Ir2Ni [Immm, No. 71] | PBEsol | lowest zone-centre optic mode frequency (negative when imaginary) 152.4 1/cm | electron-phonon coupling parameter 0.335 | electron mean free path at 300 K 6.314 nm
Zn2In3 [P-3m1] | MACE-MPA-0 (machine-learned potential) (remark: doubtful: it relaxed to a cell whose proportions differ from the given one's by over 8%) | lowest zone-centre optic mode frequency (negative when imaginary) 42.75 1/cm